First-principles data

When an O atom (bonded to 1 In, 1 Ga and 1 Zn; 2.83 Å from the defect) at interstitial H (charge -1; as H on metal; nearest metals Zn at 1.7 Å, In at 1.8 Å, Ga at 2.5 Å, Zn at 3.3 Å and Zn at 3.3 Å) in non-crystalline InGaZnO₄ formed by cooling at 270 kelvin per picosecond is calculated with r2SCAN (remark: not checked against measurements; a learned potential made the glass; usually not the lowest form at this charge; without the cell's charged background, about 0.2 eV higher per unit of positive charge; with the core hole its sign may differ), the initial-state O 1s binding-energy shift (relative to its element's mean in the defect-free film) is -0.12 eV and the initial-state O 1s binding-energy shift (relative to the same atom without the defect) is -0.12 eV. We ran r2SCAN+rVV10 on MoCl5 adsorbed on a full inhibitor layer of butylphosphonic acid (bound by BuPO3H2 → PC4H10O3* + ½ H2; 5.7 per nm²), less one molecule per cell, on bare Ru(0001) (1.57 nm² cell) (remark: not checked against measurements; the adsorbed precursor is ionized, so this holds only at about one per cell; the reference layer relaxed to a lower form) and found that its molecular adsorption energy (negative if bound) is -1.94 eV. We ran r2SCAN on the H–C complex (Hᵢ–C_Si) in diamond cubic elemental silicon (charge +1, C3v symmetry, atom: the defect's H, with 1 C as neighbours) and found that its on-site force constant (stiffest axis, with all other atoms held) is 24.2 eV/Å², its on-site force constant (middle axis, with all other atoms held) is 2.57 eV/Å², its on-site force constant (softest axis, with all other atoms held) is 2.56 eV/Å² and its harmonic zero-point energy with H less that with D is 74 meV. We ran ωB97X-D3(BJ) on gaseous GaH2Br⁺ (doublet, cation of: bromodihydridogallium) and found that its harmonic wavenumber (mode 1 of 6 in ascending order) is 166 cm-1, its harmonic wavenumber (mode 2 of 6 in ascending order) is 308 cm-1, its harmonic wavenumber (mode 3 of 6 in ascending order) is 631 cm-1, its harmonic wavenumber (mode 4 of 6 in ascending order) is 674 cm-1, its harmonic wavenumber (mode 5 of 6 in ascending order) is 2123 cm-1 and its harmonic wavenumber (mode 6 of 6 in ascending order) is 2172 cm-1. We ran r2SCAN with semicore states on an O atom (bonded to 3 In and 1 Zn at 1.99 to 2.26 Å) in amorphous multicomponent oxide with In, Ga and Zn cations in a mole ratio of 4:2:3 (defect-free, quenched sample 2) (remark: such values missed their lab check; a learned potential made the glass) and found that its quadrupole coupling C_Q of ¹⁷O is 2.22 MHz. When the initial uptake of MoO2Cl2 after the inhibitor butylphosphonic acid (100 Pa; a layer with a one-molecule gap in each cell wherever it stays) on amorphous MoO₃ slab model of molybdenum native oxide with 4.1 OH/nm² compared to an amorphous HfO₂ slab with 6.7 OH/nm² (precursor at 10 Pa) is calculated with transition-state theory on rev-vdW-DF2//r2SCAN+rVV10 (no better than guessing on published processes) (remark: this method missed its lab check on sticking probabilities; first steps on ideal surfaces, not a film's selectivity; one patch of a glass that a learned potential made; the limits are for a further step that takes 1 s or no time; this approach missed its lab check on selectivity; uptake on HfO2 is rough; uptake on oxidised Mo is rough), the lower limit of log10 of the uptake rate on oxidised Mo over that on HfO2 (250 °C) is -5.0, the lower limit of log10 of the uptake rate on oxidised Mo over that on HfO2 (400 °C) is -3.9, the lower limit of log10 of the uptake rate on oxidised Mo over that on HfO2 (550 °C) is -3.2, the upper limit of log10 of the uptake rate on oxidised Mo over that on HfO2 (250 °C) is -1.1, the upper limit of log10 of the uptake rate on oxidised Mo over that on HfO2 (400 °C) is -0.9 and the upper limit of log10 of the uptake rate on oxidised Mo over that on HfO2 (550 °C) is -0.7. We ran optB86b-vdW on a 5-layer stack of WSe2 in AbA CaC BcB CaC AcA stacking (sites lettered from the bottom, anions in capitals) (remark: not checked against measurements) and found that its valence band maximum relative to the vacuum above is -5.064 eV and its conduction band minimum relative to the vacuum above is -3.984 eV. We ran rev-vdW-DF2//r2SCAN+rVV10 on the reaction OH(surface) + HF(g) → F(surface) + H2O(g) on α-cristobalite SiO₂(101) with a single-silanol density of 4.9 nm⁻², after 1.2 nm⁻² of OH were swapped for F (1.63 nm² cell) (remark: not checked against measurements) and found that its mean reaction energy (from zero up to this coverage) is -0.32 eV and its mean reaction energy (from 0.6 per nm² up to this coverage) is -0.32 eV. When an As vacancy close to the interface between Al₂O₃ and the cation-terminated (001) surface of In₀.₅Ga₀.₅As (1.9 Å into the In0.5Ga0.5As from interface 2, the lower cation-terminated (001) face of In0.5Ga0.5As against Al2O3, at a site bonded to 2 Ga + 2 In) is calculated with TASK (remark: one site in one model; a metastable level in HSE06; the defect moves or rebonds away from this site; the same calculation in HSE06 missed its lab check), the transition level above valence band of In0.5Ga0.5As (+3/+2) is 0.23 eV. When gaseous BH(NH2)⁺ (singlet, cation of: amidohydridoboron) is calculated with ωB97X-D3(BJ), the Hirshfeld charge on the B atom is 0.60 e, the Hirshfeld charge on the lone H on the central B is 0.08 e and the Hirshfeld charge on the amido ligand is 0.32 e. We ran RPBE on Sc on Ti's site in alpha-Ti (space group P63/mmc) (remark: the same calculation in PBEsol missed its lab check) and found that its relaxation volume is 5.8 Å³, its slope of the formation energy with tensile biaxial strain in the (001) plane is -59 meV/% and its slope of the formation energy with tensile strain under uniaxial stress along [100] is -18 meV/%. When the reaction MoOCl2* → MoOCl* + Cl* on Mo(321) is calculated with harmonic transition-state theory on r2SCAN+rVV10//rev-vdW-DF2 (remark: the same calculation in rev-vdW-DF2 missed its lab check on barriers; no saddle, as the path falls straight to the products), the log10 of the forward rate constant in s⁻¹ (200 °C) is 13.0, the log10 of the forward rate constant in s⁻¹ (300 °C) is 12.9, the log10 of the forward rate constant in s⁻¹ (400 °C) is 12.9 and the log10 of the backward rate constant in s⁻¹ (300 °C, per site at unit coverages) is 6.5. When the third transition state in the aqueous cleavage of the Zr-O bond of Zr(OH)3-OSi(OH)3 (a cluster model of a silicate of Zr) by HCl (3 further explicit waters, etchant at 1 mol/L, its parts already together, a path on which the metal first binds the new group; at this point: Zr-O breaks) is calculated with B3LYP-D4/C-PCM (remark: the vibrations don't confirm a saddle), the Zr-O distance (bond to the leaving group) is 3.391 Å and the magnitude of the imaginary frequency is 29 cm-1. When the gas-phase dissociation Ta(NEt)Br3 → Ta(NEt)Br2 + Br is calculated with r2SCAN-D4//ωB97X-D3(BJ) (remark: not checked against measurements), the bond dissociation energy at 0 K is 4.31 eV. When Al(CH3CH(CH2)CH3)2I adsorbed on Al/Sc-terminated Al3Sc(111) is calculated with rev-vdW-DF2 (remark: this method missed its lab check; an adsorbate has partly split; some starts fell apart, so it may be short-lived), the adsorption energy (negative if bound) is -2.07 eV and the formation energy (against Al(s), CH4(g), HI(g) and H2(g)) is 2.03 eV. When the reaction Al* + 3 F* + 3 H2(g) → Al vacancy + AlH3(g) + 3 HF(g) at a top Al atom (originally bonded to 3 F and 3 O) on fluorinated α-Al2O3(0001), with 10.2 F per nm² (in a rebuilt form of the surface, 1.37 nm² cell) is calculated with RPBE//r2SCAN+rVV10 (remark: r2SCAN+rVV10 missed its lab check on which materials etch; the starting site has a lower form; the surface has many rebuilt forms, and lower ones may exist), the overall reaction energy per atom removed is 7.64 eV. We ran transition-state theory on rev-vdW-DF2//r2SCAN+rVV10 on the reaction O-H* + MoOF4 → O-MoOF3* + HF on TiN(111) ending in a complete oxygen layer at the would-be nitrogen sites, with every third O atom bonded to H (0.93 nm² cell, gas at 10 Pa) (remark: this method missed its lab check on sticking probabilities; with estimated vibrations) and found that its log10 of the reverse rate constant in s⁻¹ (250 °C) is 12.8 and its log10 of the reaction probability per collision (250 °C) is 0.0. When the reaction Si-CH3 + H2 → Si-H + CH4 of one molecule with one Si-CH3 bond in amorphous organosilicate dielectric (SiCOH) containing one -CH3 group per silicon atom (simulated as Si₂₂C₂₂O₃₃H₆₆) (at one 1.86 Å bond picked for a low transition state, with the attacked Si bonded to 2 O and 2 C, and the leaving C to 3 H and 1 Si at angles of 110°, 111° and 112° to the bond) is calculated with r2SCAN+rVV10 (remark: barely checked against measurements; the glass is a bond-switching model; other bonds change too; probably about 0.2 eV too low, to judge by coupled cluster on molecules), the transition-state energy (relative to the free gas and the empty glass) is 2.77 eV and the activation barrier (from the molecule's lowest state beside the bond) is 2.84 eV. We ran B3LYP-D4/C-PCM on the third intermediate in the aqueous cleavage of the Al-O bond of Al(OH)2(H2O)-OAl(OH)2(H2O) (a cluster model of Al2O3) by HO2⁻ (keeping its O-O bond) (3 further explicit waters, etchant at 1 mol/L, a path on which the metal first binds the new group; at this point: with the bond whole and a new group other than water on the metal) and found that its Al-O distance (bond to the leaving group) is 1.802 Å. When the [B(O₂)(OH)₃]²⁻ dianion in the aqueous phase (tetrahedral, singlet, ligand bound by 1 O; ligand, in any protonation state: peroxide) is calculated with B3LYP-D4/C-PCM with no outer waters, the O-H bond length of the most positive H is 0.966 Å, the zero-point energy is 133.4 kJ/mol and the coordination number of B is 4. When adsorbed TaBr₂ on ε-TaN(101̄1) (N termination) is calculated with RPBE//rev-vdW-DF2 (remark: the same calculation in rev-vdW-DF2 missed its lab check), the formation energy (against Ta(s), HBr(g) and H2(g)) is -2.89 eV. When V_N near the Si₃N₄/Al₀.₂₅Ga₀.₇₅N interface on the polar faces of Al₀.₂₅Ga₀.₇₅N (1.2 Å into the amorphous Si3N4 from interface 1, the metal face, (0001), of Al0.25Ga0.75N against Si3N4, total charge +2, reaction: H in the N vacancy → the vacancy + H on a nearby anion) is calculated with HSE06 (remark: one path at one site in one model; a higher saddle may be missing; more than one step, with one saddle converged; the products have a lower arrangement; not checked against measurements), the reverse barrier is 2.44 eV. When polar o-ZrO₂ with 3.12% of the cations replaced by Ba and 1.56% of the O sites left vacant as compensation ((111) film at +3% biaxial strain, one quasi-random Zr31BaO63 cell, uniform polarization reversal with oxygen crossing the cation planes, through Pbcm) is calculated with PBEsol (remark: not checked against measurements), the switching barrier is 149.5 meV per formula unit, the energy of the reversed state relative to the start, with the dopants left in place is 0.2 meV per formula unit and the spontaneous polarization (half the charge switched along c) is 73.2 μC/cm². When Cs₅Hg₁₉ (space group I4/m) (r2SCAN structure) is calculated with HSE06 + Boltzmann transport with a constant mean free path (remark: not checked against measurements), the transverse orbital magnetoresistance Δρ/ρ (averaged over three axes, with field times mean free path at 100 T nm) is 5.5 %, the transverse orbital magnetoresistance Δρ/ρ (averaged over three axes, with field times mean free path at 1000 T nm) is 86 %, the longitudinal orbital magnetoresistance Δρ/ρ (averaged over three axes, with field times mean free path at 100 T nm) is 2.3 % and the longitudinal orbital magnetoresistance Δρ/ρ (averaged over three axes, with field times mean free path at 1000 T nm) is 27 %. When the elementary step C₂H₅* + * → C₂H₄* + H* on tetragonal MoSi₂(112) with Si termination is calculated with optB88-vdW//rev-vdW-DF2 (remark: not checked against measurements), the reaction energy (each species adsorbed separately) is 0.31 eV. We ran detailed balance with unit sticking on r2SCAN+rVV10//rev-vdW-DF2 on AlCpCl2 adsorbed on Al-terminated θ-CuAl2(001) (remark: the same calculation in rev-vdW-DF2 missed its lab check on binding energies) and found that its log10 of the desorption rate constant in s⁻¹ (200 °C) is 0.2, its log10 of the desorption rate constant in s⁻¹ (300 °C) is 3.1 and its log10 of the desorption rate constant in s⁻¹ (400 °C) is 5.0. We ran r2SCAN on P63mc 4H-SiC with 6.25% In occupancy of the C sublattice (3.0×10²¹ cm⁻³) (periodic array of neutral dopants, site beside 4 Si (hexagonal), at the undoped r2SCAN lattice, site symmetry 3m, no spin-orbit coupling) (remark: not checked against measurements; another form is close in energy, and other methods may prefer it; one dopant per cell can't show mixed charge states) and found that its number of free carriers per dopant in the host's bands is 0.00. When an O atom (bonded to 3 Ga; 3.41 Å from the defect) at interstitial H (charge -1; as H on metal; nearest metals Ga at 1.6 Å, Ga at 2.2 Å, Ga at 2.5 Å, Ga at 2.6 Å and Ga at 3.2 Å) in am-Ga₂O₃ is calculated with HSE06 on r2SCAN geometries (remark: such values missed their lab check; a learned potential made the glass; usually not the lowest form at this charge; includes a lasting rearrangement of the glass), the quadrupole coupling C_Q of ¹⁷O is 5.84 MHz. We ran r2SCAN+rVV10 on tetragonal (P42/nmc) HfO₂ doped with 12.5 at.% Si (cation basis) (stress-free, one quasi-random Hf28Si4O64 cell) (remark: this method missed its lab check; the tetragonal cell is distorted, and is tetragonal only on average; the cell is held, and may deform if free) and found that its mean static permittivity (at fixed strain) is 25.9, its lowest principal static permittivity (at fixed strain) is 17.0, its middle principal static permittivity (at fixed strain) is 26.1 and its highest principal static permittivity (at fixed strain) is 34.8. We ran HSE06 (partly with r2SCAN force constants) + T-matrix and Boltzmann transport on B incorporated on the Al sublattice (BAl) in aluminium antimonide (space group F4̄3m) (neutral) (remark: the same calculation in r2SCAN missed its lab check) and found that its threshold defect concentration (lowering the lattice thermal conductivity at 300 K by 10%) is 6.6e+18 cm⁻³ and its threshold defect concentration (lowering the lattice thermal conductivity at 300 K by 50%) is 1.3e+20 cm⁻³. We ran rev-vdW-DF2 on dirhodium trioxide(II) (remark: not checked against measurements) and found that its harmonic free energy of formation at 200 °C (from solid Rh and O2 gas at 1 bar) is -0.522 eV/atom, its harmonic free energy of formation at 300 °C (from solid Rh and O2 gas at 1 bar) is -0.462 eV/atom and its harmonic free energy of formation at 400 °C (from solid Rh and O2 gas at 1 bar) is -0.403 eV/atom. When a Si vacancy (VSi) in β-trisilicon tetranitride (net spin 1 μB at charge -3 and 0 μB at charge -4) is calculated with r2SCAN (remark: an unsure charge correction; such values missed their lab check), the relaxation energy (charge -3, from the geometry of charge -4) is 0.66 eV, the Huang Rhys factor (charge -3, from the geometry of charge -4) is 9.8, the effective phonon energy (charge -3, along the -3/-4 configuration coordinate) is 56 meV, the relaxation energy (charge -4, from the geometry of charge -3) is 0.79 eV, the Huang Rhys factor (charge -4, from the geometry of charge -3) is 11 and the effective phonon energy (charge -4, along the -3/-4 configuration coordinate) is 62 meV.